{"formula": "tetragonal LiK2AgO2", "sg": "I4/mmm", "xc": "PBEsol+D3", "me* [m₀]": 1.16}